Simulation summary

Calculations on BeSe [F-43m] (in shear on (111) along [-1-12], other stresses relaxed) with DFT (r2SCAN) yield a distance between the Be-Se neighbours that the load stretches most (at 17.5% shear strain) of 2.287 Å, a distance between the Be-Se neighbours that the load stretches most (at 21% shear strain) of 2.313 Å, a distance between the Be-Se neighbours that the load stretches most (at 24.5% shear strain) of 2.353 Å, a distance between the Be-Se neighbours that the load stretches most (at 28% shear strain) of 2.419 Å, a distance between the Be-Se neighbours that the load stretches most (at 29.8% shear strain) of 2.477 Å and a distance between the Be-Se neighbours that the load stretches most (at 30.6% shear strain) of 2.510 Å.